Calculated properties

- wurtzite AlN (space group P63mc, No. 186), Ga atom occupying an Al lattice site complexed with a Ge atom occupying an Al lattice site (Ga(Al)–Ge(Al)), in the q = -1 charge state: r²SCAN (remark: such values missed their lab check, which had only other elements) initial-state ΔE_B(Al 2p), defective minus perfect crystal, for a single atom 2.7 Å from the defect centre (lower signed value of 2 site types there) -0.69 eV, Al 2p BE(defective) − BE(pristine), initial state only, single atom, higher-valued of 2 kinds of site at 2.7 Å from the defect centre -0.31 eV, initial-state Al 2p BE shift vs. pristine bulk (one atom, 3.4 Å from defect center) -0.29 eV, initial-state ΔE_B(Al 2p), defective minus perfect crystal, for a single atom 3.5 Å from the defect centre (lower signed value of 2 site types there) -0.66 eV, Al 2p BE(defective) − BE(pristine), initial state only, single atom, higher-valued of 2 kinds of site at 3.5 Å from the defect centre -0.36 eV, initial-state ΔE_B(Al 2p), defective minus perfect crystal, for a single atom 4.1 Å from the defect centre (lower signed value of 2 site types there) -0.64 eV
- gas-phase addition of H2S to MoO2Br2 to form MoO(OH)(SH)Br2: ωB97X-D3(BJ) S(products) − S(reactants) at 298 K and 1 bar -149.5 J/(mol K), zero-point vibrational energy contribution to the heat of reaction 14.7 kJ mol⁻¹
- hydroxylated anatase TiO2(001) surface (4.7 terminal OH/nm²), C atom (bonded to 2 H, N and C; one of 3 alike) of intact adsorbed NEt3, 0.78 nm⁻² coverage: r2SCAN ΔSCF on r2SCAN+rVV10 geometries (remark: not checked against measurements; the real surface's full reconstruction is left out; at best metastable, as a reacted form is lower) core-level C 1s binding-energy shift (relative to C bonded to 2 H, N and C in gaseous NEt3) -0.25 eV, initial-state part of the C 1s shift (relative to C bonded to 2 H, N and C in gaseous NEt3) 0.96 eV, final-state (screening) part of the C 1s shift (relative to C bonded to 2 H, N and C in gaseous NEt3) -1.21 eV
- (101) surface of α-cristobalite SiO2 with 4.9 Q³ silanols/nm², band of the symmetric C-H stretch of CH3 bonded to O (one mode per cell) at the reacting site after the step O-H* + Hf(MeCp)2Me(OMe) → O-Hf(MeCp)Me(OMe)* + MeCpH, 1.6 nm² surface cell: rev-vdW-DF2 (remark: such values missed their lab check in r2SCAN+rVV10; the product may have lower forms) harmonic normal-mode frequency 2911 cm-1
- hydroxylated bixbyite In2O3(111), with 3.4 bridging OH per nm², C atom (in C2H6Ga; bonded to 3 H and Ga; C-Ga 1.95 Å) of the adsorbed product of the step O-H* + GaMe3 → O-GaMe2* + CH4, coverage 0.56 per nm²: HSE06 ΔSCF on r2SCAN+rVV10 geometries (remark: its lab check passed, but had no case like this; the product may have lower forms) C 1s core-level binding energy (CLBE, from the surface's pre-adsorption vacuum level, aligned to one measured peak) 287.72 eV
- gas-phase dissociative ionization e⁻ + In(NMe2) → In + NMe2⁺ (rearranged) + 2 e⁻: CCSD(T)//ωB97X-D3(BJ) (remark: not checked against measurements) E_th (thermochemical, 0 K) 8.26 eV
- N on Si's site near the interface of pseudomorphic Si0.75Ge0.25 on Si(001), 0.3 Å into the Si from interface 1, at a site bonded to 4 Si, Fermi level at the VBM of Si0.75Ge0.25, against N2 molecules and Si: HISS (remark: one site in one model; not checked against measurements) defect formation energy in charge state +1 1.64 eV, defect formation energy in charge state 0 1.79 eV, defect formation energy in charge state -1 2.70 eV
- TiAlN2 (space group I41/amd, No. 141), interstitial He (He(i)) diffusion, at the highest saddle for diffusion along [001], He next to 2 Al and 2 Ti and 3 N: r²SCAN Bader charge on He -0.13 e, V_Bader(He) 3.3 Å^3
- a-GeS2, reaction Ge-S + H2S → Ge-SH + H-S of one molecule with one Ge-S bond, for the bond with the lowest-energy transition state found: r2SCAN on r2SCAN+rVV10 geometries (remark: barely checked against measurements; a learned potential made the glass; probably about 0.2 eV too low, to judge by coupled cluster on molecules; the attacked bond doesn't fully break) barrier to reaction from the molecule's energetically most favourable state beside the bond 0.82 eV
- ZrN (100) surface, no adsorbates, etch step *NH2 + *NH → *N + NH3(g) (NH3 forming from NH2 and a neighbouring NH; once the site has reacted with 3 HCl), 1.36 nm² supercell: r2SCAN+rVV10 (remark: not checked against measurements; a higher saddle may lie on the way; its electronic state is in doubt; the initial surface may have a lower form; the saddle covers only a later part of the step) energy barrier 0.53 eV, overall barrier including desorption (largest rise from any state to a later one) 1.38 eV
- m-HfO2, C atom occupying an O lattice site complexed with a W atom occupying a Hf lattice site (C(O)–W(Hf)), charge -1, spin 1/2, on the O site with 4 Hf at a mean 2.20 Å, about C1 symmetry, nucleus: Hf with 6 O at 2.06 to 2.24 Å and 1 C at 2.29 Å, 3.53 Å from the atom with the most spin: DD-PBE0 on HSE06 geometries (remark: hardly checked against measurements for such a metal; the isotropic part lacks core polarization) isotropic component of the ¹⁷⁷Hf hyperfine tensor -8.34 MHz, dipolar ¹⁷⁷Hf hyperfine coupling constant T (A∥ = a_iso + 2T) -0.90 MHz
- the first intermediate in the aqueous cleavage of the Ge-Ge bond of GeH(OH)2-GeH3 (a cluster model of germanium) by OH⁻ with N(CH3)4⁺, 3 further explicit waters, etchant at 1 mol/L, its parts already together, associative path; at this point: adduct: B3LYP-D4/C-PCM Ge(central)–Ge(leaving) bond length 2.450 Å
- isolated slab with 6 metal-atom layers built from bulk ferroelectric Pca21 ZrO2 in the (111) orientation, P_s ∥ c, OH⁻-covered positive face and H⁺-covered negative face (1 each), 2 La on Zr and 1 V_O per 46 Å² cell, dopants in the surface cation layer under the H⁺: LDA on r2SCAN+rVV10 geometries (remark: the same calculation in r2SCAN+rVV10 missed its lab check; includes a lasting rearrangement of the host; the doped film is only metastable with the dopants in the middle) segregation energy relative to the film center (negative if favorable) -1.076 eV per La
- C (space group Fd-3m, No. 227), Fe on a lattice site (Fe(C)), charge -1, spin 1/2, about C3v symmetry, nucleus: C with 4 C at 1.49 to 1.55 Å, 2.51 Å from the atom with the most spin, mean of 3 alike: PBEsol on HSE06 geometries ¹³C isotropic hyperfine parameter a_iso -9.22 MHz, b(¹³C) (where A∥ = a + 2b) 0.57 MHz, Voronoi atomic spin population ρ 0.006 electrons
- 2-atom manganese nucleus on the clean RuAl(110) surface, best structure from the search, no reaction with the substrate: RPBE (remark: the same calculation in r2SCAN+rVV10 missed its lab check) average adatom–adatom binding energy per atom of the cluster, isolated-adatom reference (positive = attractive) 0.07 eV, E_detach (one atom to an isolated adatom) 0.13 eV, mean adsorption energy per atom relative to free atoms (positive = exothermic) 3.03 eV
- bare (110) face of InP, Cl atom (bonded to In of the surface) of the adsorbed product of the step TiCl4 → TiCl3* + Cl*, 0.68 nm⁻² coverage: PBEsol ΔSCF on r2SCAN+rVV10 geometries (remark: not checked against measurements; the product may have lower forms) Cl 2p3/2 binding energy minus that of Cl bonded to Ti in gaseous TiCl4 -3.45 eV
- NH2/NH-terminated β-Si3N4(0001) (6.0 NH2 nm⁻², 6.0 NH nm⁻²), band of the free N-H stretch of hydrogen-bonded NH2 bonded to Hf and Si (the lower in wavenumber of 2 such; one mode per cell) at the reacting site before the step N-H* + N-Hf(NH2)3* → (N)2Hf(NH2)2* + NH3 (earlier: HfCl4 binds at N-H and loses Cl as HCl, then NH3 replaces the grafted group's Cl with NH2, releasing HCl (three times)), 1.5 nm² surface cell: PBEsol (remark: not checked against measurements) IR intensity per cell with the field normal to the surface 3.4 km/mol
- Si nitride Si-N bond cleavage by OH⁻ (Si(OH)3-NHSiH3 cluster, aqueous phase), 1 additional explicit water molecule(s), etchant 1 mol/L, associative pathway: DLPNO-CCSD(T)/CBS//B3LYP-D4 plus ωB97M-V/SMD solvation (remark: this method missed its lab check; with so few waters the separated reactants lie too high, so the etchant seems too reactive) Gibbs free energy of the reactant complex relative to the separated reactants at 25 °C -25.9 kJ mol⁻¹, free energy of TS1 (Si–O formation with H transfer) relative to the isolated reactants at 25 °C 28.6 kJ mol⁻¹, G_rel of the 1st intermediate (adduct, T = 25 °C, referenced to separated reactants) -14.9 kJ mol⁻¹, ΔG of TS2 vs. separated reactants (H transfer, 25 °C) 28.7 kJ mol⁻¹, Gibbs free energy of the second intermediate (adduct) relative to the separated reactants at 25 °C 26.7 kJ mol⁻¹, relative free energy of the product complex (PC) at 25 °C, with the sum of the isolated reactants set to zero -51.0 kJ mol⁻¹
- wurtzite ZnO(10-10) hydroxylated to 3.0 terminal and 3.0 bridging OH plus 3.0 adsorbed H2O per nm², Sn atom (in C6H18N3Sn; bonded to 3 N, and to 2 O of the surface) of the adsorbed product of the step O-H* + Sn(NMe2)4 → O-Sn(NMe2)3* + HNMe2, 0.75 nm⁻² coverage: HSE06 ΔSCF on r2SCAN+rVV10 geometries (remark: its lab check passed, but had no case like this; its calibration, in a metal, may not carry over; the product may have lower forms) Sn 3d5/2 core-level binding energy (CLBE, from the surface's pre-adsorption vacuum level, aligned to one measured peak) 491.21 eV
- rock-salt PbSe (space group Fm-3m), Fe on Pb's site, with the pure elements as reservoirs: rev-vdW-DF2 with HSE06 band edges (remark: not checked against measurements) defect formation energy with E_F halfway between the VBM and CBM 1.94 eV, stable charge state q at midgap E_F 0.00 e
- TiSi2 (Strukturbericht C54), (113) twin boundary, Mg on Si site, boundary solute density of one atom per 0.72 nm², a, b and c assigned from shortest to longest axis: RPBE (remark: not checked against measurements; the fracture surfaces are metastable) Rice-Wang change in cleavage work per impurity atom (negative when embrittling), impurity left in place on cleavage -0.24 eV
- reaction AlH2(Me-amd)* → AlH2* + Me-amd* on Al-terminated Ni2Al3(10-11), Me-amd: N,N'-dimethylacetamidinate: RPBE//rev-vdW-DF2 (remark: the barrier may be far too high, as the path may not begin at the reactant's lowest pose; no saddle, as the path falls straight to the products) peak energy of the proposed reaction pathway with respect to the adsorbed reactant 0.09 eV, highest energy on the proposed pathway, relative to the vapour-phase reactant -1.14 eV
- decomposition of surface-bound CH3CH2CHC to surface-bound CH3CHCHC and hydrogen adatom on Pt(111): r2SCAN+rVV10//rev-vdW-DF2 (remark: the same calculation in rev-vdW-DF2 missed its lab check) intrinsic activation energy of the surface step, from the adsorbed reactant 0.91 eV
- aqueous etching of the B–O linkage of the cluster BF2-OSi(OH)3, modelling borosilicate glass, by OH⁻ and N(CH3)4⁺, associative mechanism, 3 additional explicit waters, preformed etchant complex at 1 mol/L: LC-ωPBE-D3(BJ)/SMD//B3LYP-D4 (remark: this method missed its lab check) ΔG‡(25 °C, largest rise from reactants or any earlier minimum) 96.9 kJ mol⁻¹, per-bond log10 TST rate (rate in s⁻¹) for 1 M preassociated etchant at T = 25 °C -4.2